Computed values

a-MoO3 surface (4.1 OH nm⁻²) representing the native oxide of molybdenum, H2 adsorbed on a full inhibitor layer of ethanol (bound by EtOH + OH* → C2H5O* + H2O; 3.4 per nm²), supercell area of 1.46 nm²
functional: rev-vdW-DF2//r2SCAN+rVV10
remark: r2SCAN+rVV10 missed its lab check on layers' densities and losses; one patch of a glass that a learned potential made
molecular adsorption energy (negative if bound): -0.11 eV